r²SCAN with the RPA's correction predicts that a neutral nitrogen vacancy (V_N) in antiperovskite Ca3SbN has a RPA-corrected nitrogen vacancy formation energy of 3.35 eV.

r²SCAN with the RPA's correction predicts that a neutral nitrogen vacancy (V_N) in trigonal Li2ZrN2 (lithium zirconium nitride) in P-3m1 has a RPA-corrected nitrogen vacancy formation energy of 4.34 eV.